Calculated properties

Q: What does r2SCAN+rVV10 give for cubic N2O4 (space group Im-3)?
A: The nearest-neighbour bond length d(N–O) is 1.19 angstrom.

Task: estimate the r2SCAN+rVV10 result for Rb4NaPa3Se8 (space group No. 166).
Answer: absolute local spin moment on Pa including SOC 1.04 μ_B

Q: What does r2SCAN give for Ba3SrRhO6 (space group No. 167)?
A: The modulus of rigidity (G) is 44.1 GPa, the Young's modulus E is 115 GPa, the Poisson's ratio is 0.30, the mass density is 6.31 g/cm3, the inverse volume compressibility is 96.2 GPa and the universal elastic anisotropy index is 0.18.

Q: What does r2SCAN+U+rVV10 give for Cs3RbMn2Br8 (space group No. 164)?
A: The ab-plane effective electron mass is 0.46 m0 and the electron effective mass along c is 0.51 m0.

Task: estimate the r2SCAN result for Zr5GaSb3 (space group No. 193).
Answer: CIE L* 76, a* (CIELAB colour) 2, b* 6 and C*ab 6

Task: estimate the r2SCAN result for Sc2ZrPdO (space group No. 123).
Answer: O 2p PDOS per atom integrated over occupied states 4.9 and occupied O 2p band center relative to the Fermi level -7.26 eV

Task: estimate the HSE06 result for PbFe2F8 (space group No. 121).
Answer: computed smallest valence-to-conduction band separation at the same k-point 4.23 eV and computed electronic band gap Eg with SOC included 4.16 eV

Q: What does r2SCAN+rVV10 give for Cs2Au2VTe4 (space group C222)?
A: The μ_V is 1.48 μ_B and the μ_Te is -0.07 μ_B.

Q: What does r2SCAN give for CaRuRhC2 (space group I-4m2)?
A: The mean imaginary part of the interband dielectric function from 800 to 2500 nm is 10.

Q: What does r2SCAN+U give for NiCrO(PO4) (space group C2/c)?
A: The elastic tensor component C46 is 3.7 GPa.

Task: estimate the r2SCAN result for PtAu5 (space group C2/m).
Answer: Pt 5d PDOS per atom integrated over occupied states 9.2, occupied Pt 5d band center relative to the Fermi level -2.44 eV, Au 5d PDOS per atom integrated over occupied states 9.7 and occupied Au 5d band center relative to the Fermi level -4.24 eV

Q: What does r2SCAN give for BaMg2Pb2 (space group No. 129)?
A: The CIE L* is 77, the a* (CIELAB colour) is -4, the b* is -6 and the C*ab is 8.